Computed values

r²SCAN+D3(BJ) predicts that a nanosheet of HfNAt (Pmmn) (1 layer) has a cleavage energy of 0.28 J/m2.